With harmonic transition-state theory on r²SCAN+rVV10//rev-vdW-DF2, we obtain for the reaction cyclo[C(CCH)CHCHCHCHCH]* → cyclo[C(CCH)CCHCHCHCH]* + H* on Mo(110) precovered with 10.7 O per nm² (1.12 nm² cell) (remark: the same calculation in rev-vdW-DF2 missed its lab check on clean surfaces' barriers; the layer rearranges into a higher form than its reference, and a lower one may exist; the layer has a lower arrangement that the search missed) a log10 of the forward rate constant in s⁻¹ (200 °C) of -0.8, a log10 of the forward rate constant in s⁻¹ (300 °C) of 1.6 and a log10 of the forward rate constant in s⁻¹ (400 °C) of 3.3. With harmonic transition-state theory on optB88-vdW//rev-vdW-DF2, we obtain for the CH₂CHCCH₂* + O* → CH₂CCHCH* + OH* step on the (111) surface of Rh (remark: the same calculation in rev-vdW-DF2 missed its lab check on barriers) a log10 of the forward rate constant in s⁻¹ (200 °C, per site at unit coverages) of -1.9, a log10 of the forward rate constant in s⁻¹ (300 °C, per site at unit coverages) of 0.7, a log10 of the forward rate constant in s⁻¹ (400 °C, per site at unit coverages) of 2.6 and a log10 of the backward rate constant in s⁻¹ (300 °C, per site at unit coverages) of 2.5.